Calculated properties

| Formula | Case | Functional | Remark | O(film)–Cu(electrode) contacts per unit interface area [per nm²] | Minimum distance between O in the film and Cu in the electrode [Å] | Mean separation of film O and electrode Cu atoms in contact across the interface [Å] | Ti(film)–Cu(electrode) contacts per unit interface area [per nm²] | Minimum distance between Ti in the film and Cu in the electrode [Å] | Mean separation of film Ti and electrode Cu atoms in contact across the interface [Å] |
|---|---|---|---|---|---|---|---|---|---|
| short-circuited Cu(001)/PbTiO₃(001)/Cu(001) capacitor with a tetragonal P4mm film | 16 cation planes thick, ending in TiO2 below and PbO above, fcc Cu strained to fit the film, abrupt single-domain model, polarized toward the top interface, reached by spontaneous reversal from the opposite polarity, at the interface that the polarization points away from | r2SCAN+rVV10 | not checked against measurements; the electrode is strained by up to 8.7%; the film reconstructed here | 13.3 | 1.92 | 1.92 | 26.6 | 2.97 | 2.97 |